First-principles data

triclinic ordered Ga0.5Al1.5O3 in P-1
functional: DFT-r2SCAN
shear modulus μ: 104 GPa
modulus of elasticity: 266 GPa

cubic Bi5Se8 (bismuth selenide) in F-43m
functional: r²SCAN+rVV10
shear modulus μ: 4 GPa
modulus of elasticity: 13 GPa

orthorhombic Fe2CuGe2 (iron copper germanide) in Pmma
functional: DFT-r2SCAN
shear modulus μ: 73 GPa
modulus of elasticity: 181 GPa

Be31CoO32 in Fmm2
functional: DFT-r2SCAN
shear modulus μ: 131 GPa
modulus of elasticity: 325 GPa

monoclinic Mn7F16 (manganese fluoride) in C2/m
functional: r²SCAN+U
shear modulus μ: 22 GPa
modulus of elasticity: 59 GPa

tetragonal RbCuO (rubidium copper oxide) in I4/mmm
functional: r²SCAN+rVV10
shear modulus μ: 13 GPa
modulus of elasticity: 34 GPa

hexagonal ZrO
functional: DFT (LDA)
shear modulus μ: 130 GPa
modulus of elasticity: 329 GPa

orthorhombic Y3AlC3 (yttrium aluminum carbide) in Pmma
functional: r²SCAN+D4
shear modulus μ: 56 GPa
modulus of elasticity: 138 GPa

La3GaO in Pm-3m
functional: r²SCAN+rVV10
shear modulus μ: 40 GPa
modulus of elasticity: 102 GPa

TlPrTe2 in R-3m
functional: r²SCAN+rVV10
shear modulus μ: 20 GPa
modulus of elasticity: 50 GPa

orthorhombic InGaAlSb3 (indium gallium aluminum antimonide) in Imm2
functional: r²SCAN+rVV10
shear modulus μ: 29 GPa
modulus of elasticity: 73 GPa

monoclinic Bi3TeS6 in P2_1/m
functional: DFT (LDA)
shear modulus μ: 18 GPa
modulus of elasticity: 47 GPa

tetragonal ordered Mg0.75Hg0.25Te in I-42m
functional: DFT-r2SCAN
shear modulus μ: 14 GPa
modulus of elasticity: 36 GPa

FePd6 in C2/m
functional: DFT-r2SCAN
shear modulus μ: 61 GPa
modulus of elasticity: 165 GPa

orthorhombic Mg-Rh-Ir compound MgRh2Ir in Imm2
functional: DFT-r2SCAN
shear modulus μ: 105 GPa
modulus of elasticity: 273 GPa

Y2Os in I4/mmm
functional: r²SCAN+rVV10
shear modulus μ: 34 GPa
modulus of elasticity: 87 GPa